bare Rh(111), band of the antisymmetric deformation of CH3 bonded to two Rh (the lower in wavenumber of 2 such; one mode per cell) at the reacting site after the step AlMe3 → AlMe2* + Me*, 1.0 nm² cell / r2SCAN+rVV10 (remark: not checked against measurements; the product may have lower forms) / infrared intensity (per cell, field normal to the surface) 0.0 km/mol
amorphous InGaZnO₄ with a surface OH density of 6.9 nm⁻², band of the Al-O stretch of O bonded to Al, Ga and Zn (mixed with the skeletal bend at Ga bonded to five O; one mode per cell) at the reacting site before the step O-AlMe(OiPr)* + H2O → O-Al(OH)(OiPr)* + CH4 (earlier: AlMe2(OiPr) monomer binds at O-H and loses Me as CH4), in-plane cell area of 1.2 nm² / r2SCAN+rVV10 (remark: such values missed their lab check in r2SCAN+rVV10; one small patch, and a learned potential made the glass) / harmonic wavenumber 852 cm-1 / harmonic wavenumber with D in place of H 842 cm-1
(Sr, W):HfO₂, antipolar orthorhombic Pbca, Sr/(all cations) = 6.25%, W/(all cations) = 6.25%, 0 GPa, Hf₂₈Sr₂W₂O₆₄ quasirandom supercell, single configuration / r2SCAN+rVV10 / mean Bader charge of Sr 1.59 e / mean Bader charge of Hf 2.73 e / mean Bader charge of W 3.14 e / mean Bader charge of O -1.34 e
O-doped Σ9 (114)[11̄0] symmetric tilt grain boundary in bcc W, interstitial segregant, 1.17 atoms/nm² of boundary / r2SCAN + Landauer transport (remark: this method missed its lab check on pure metals' clean boundaries; may not be converged) / specific resistance added to the clean boundary's 0.060 fΩ m² / specific resistance 1.39 fΩ m² / mean electron reflection probability 54.7 % / Landauer conductance per area 0.3945 ×10¹⁵ S/m²
Ru diffusion along the Σ3 (112)[1-10] symmetric tilt grain boundary in fcc Cu / GGA-PBEsol (remark: the same calculation in r2SCAN missed its lab check; may depend on the cell's width) / activation energy in the easiest direction minus the bulk's -1.00 eV / activation energy in the easiest direction minus the bulk's, plus the segregation energy -1.08 eV
monoclinic ZrO₂, Mo_Zr, charge 0, spin 1, about C1 symmetry, nucleus: Mo with 7 O at 2.02 to 2.21 Å, part of the defect and with the most spin / HSE / net spin on the atom (in its Voronoi cell) 1.633 electrons / net s spin on the atom (in its PAW sphere) 0.006 electrons / net p spin on the atom (in its PAW sphere) 0.001 electrons / net d spin on the atom (in its PAW sphere) 1.482 electrons / net f spin on the atom (in its PAW sphere) 0.001 electrons
gaseous SiH3(CF3), name: (trifluoromethyl)silane / binary-encounter-Bethe (BEB) theory on Hartree-Fock orbitals with an ωB97M-V threshold (remark: this method missed its lab check) / peak total electron-impact ionization cross section 7.89 Å²
gaseous NiCl2(tmeda), name: dichloro(tetramethylethylenediamine)nickel / binary-encounter-Bethe (BEB) theory on G0W0 levels//ωB97X-D3(BJ) (remark: not checked against measurements) / electron-impact ionization rate coefficient (Maxwellian electrons, kT = 2 eV) 7.9e-16 m³/s / electron-impact ionization rate coefficient (Maxwellian electrons, kT = 3 eV) 6.3e-15 m³/s / electron-impact ionization rate coefficient (Maxwellian electrons, kT = 5 eV) 4e-14 m³/s / electron-impact ionization rate coefficient (Maxwellian electrons, kT = 10 eV) 2.1e-13 m³/s